Simulation summary

* Pa-3 MgSe2(110) on F-43m ZnS(110): r²SCAN+rVV10 interfacial work of separation 0.63 J m-2, minimum interfacial distance 2.41 Å, interface dipole -0.10 eV